sigma-5 (310)[001] symmetric tilt grain boundary in fcc Ir with Sn impurity, one solute atom per 0.94 nm² by DFT-r2SCAN (remark: not checked against measurements) -> ΔE_seg,FS from substitutional bulk Ir, minimum-energy site on either fracture surface, negative if bound -3.09 eV